When NbTaSc<sub>2</sub>Se<sub>6</sub> (R3, no. 146) (under an applied pressure of 1 GPa) is calculated with DFT (PBE), the lattice constant a is 6.287 Å, the lattice constant c is 19.46 Å, the density is 6.263 g/cm³, the mean distance to the nearest neighbour is 2.648 Å, the shortest distance from Sc to its first shell of neighbours is 2.654 Å and the longest distance from Sc to its first shell of neighbours is 2.684 Å.

When a sheet of FeSe (ferrous selenide) is calculated with DFT (PBE) (remark: doubtful), the lattice constant a is 3.682 Å, the mean distance to the nearest neighbour is 2.301 Å, the height between the outermost atoms is 2.761 Å, the shortest distance from Se to its first shell of neighbours is 2.301 Å and the longest distance from Se to its first shell of neighbours is 2.301 Å.

We ran DFT (PBE) on CuAgCl<sub>2</sub> (P3m1, no. 156) (biaxially strained by +3.6% in the (0001) plane) and found that its lattice constant a is 4.088 Å, its lattice constant c is 6.682 Å, its density is 4.161 g/cm³, its mean distance to the nearest neighbour is 2.432 Å, its shortest distance from Ag to its first shell of neighbours is 2.589 Å and its longest distance from Ag to its first shell of neighbours is 2.618 Å.

We ran DFT (PBEsol) on NbTiHf<sub>2</sub>N<sub>4</sub> (Pmmm, no. 47) (biaxially strained by -1% in the (100) plane) and found that its lattice constant a is 3.131 Å, its lattice constant b is 4.361 Å, its lattice constant c is 6.188 Å, its density is 10.88 g/cm³, its mean distance to the nearest neighbour is 2.171 Å and its shortest distance from N to its first shell of neighbours is 2.154 Å.

We ran DFT (PBEsol) on WMoO6 (P4/mmm) (at 8 GPa) and found that its lattice constant a is 3.760 Å, its lattice constant c is 7.518 Å, its density is 5.872 g/cm³, its mean distance to the nearest neighbour is 1.877 Å, its shortest distance from O to its first shell of neighbours is 1.873 Å and its longest distance from O to its first shell of neighbours is 1.886 Å.

We ran DFT (PBEsol) on ordered Si<sub>0.5</sub>Ge<sub>0.25</sub>Sn<sub>0.25</sub> (Cm, no. 8) and found that its lattice constant a is 15.19 Å, its lattice constant b is 4.020 Å, its lattice constant c is 9.696 Å, its density is 4.330 g/cm³, its mean distance to the nearest neighbour is 2.434 Å and its β of the conventional cell is 105.9 °.

When HfZrO4 (Pc) (-0.8% biaxial strain in the (001) plane) is calculated with r2SCAN meta-GGA, the lattice constant a is 5.027 Å, the lattice constant b is 5.003 Å, the lattice constant c is 5.282 Å, the density is 8.342 g/cm³, the mean distance to the nearest neighbour is 2.054 Å and the shortest distance from Zr to its first shell of neighbours is 2.028 Å.

When ZrHf<sub>2</sub>S<sub>6</sub> (C2/m, no. 12) (biaxially strained by -1.5% in the (001) plane) is calculated with PBE+D3(BJ), the lattice constant a is 18.47 Å, the lattice constant b is 3.557 Å, the lattice constant c is 5.772 Å, the density is 5.608 g/cm³, the mean distance to the nearest neighbour is 2.527 Å and the shortest distance from S to its first shell of neighbours is 2.524 Å.

When ordered Sc<sub>0.75</sub>Al<sub>0.25</sub>N (Pmmm, no. 47) (biaxially strained by +0.75% in the (100) plane) is calculated with r2SCAN meta-GGA, the lattice constant a is 3.098 Å, the lattice constant b is 4.485 Å, the lattice constant c is 6.259 Å, the density is 4.161 g/cm³, the mean distance to the nearest neighbour is 2.172 Å and the shortest distance from N to its first shell of neighbours is 2.126 Å.

When LiAgGa2S4 (I-42m) (+1.2% biaxial strain in the (001) plane) is calculated with DFT (PBEsol), the lattice constant a is 5.305 Å, the lattice constant c is 11.57 Å, the density is 3.902 g/cm³, the mean distance to the nearest neighbour is 2.336 Å, the shortest distance from Ga to its first shell of neighbours is 2.302 Å and the longest distance from Ga to its first shell of neighbours is 2.302 Å.

We ran PBE+D3(BJ) on Mo<sub>2</sub>W<sub>2</sub>S<sub>3</sub>Se<sub>5</sub> (P3m1, no. 156) (biaxially strained by +1.5% in the (0001) plane) and found that its lattice constant a is 3.277 Å, its lattice constant c is 24.83 Å, its density is 7.554 g/cm³, its mean distance to the nearest neighbour is 2.479 Å, its shortest distance from Mo to its first shell of neighbours is 2.420 Å and its longest distance from Mo to its first shell of neighbours is 2.535 Å.

When V<sub>2</sub>CoS<sub>2</sub>Se<sub>2</sub> (Cm, no. 8) (biaxially strained by -0.5% in the (001) plane) is calculated with DFT-LDA, the lattice constant a is 11.97 Å, the lattice constant b is 3.209 Å, the lattice constant c is 5.836 Å, the density is 6.312 g/cm³, the mean distance to the nearest neighbour is 2.289 Å and the shortest distance from V to its first shell of neighbours is 2.254 Å.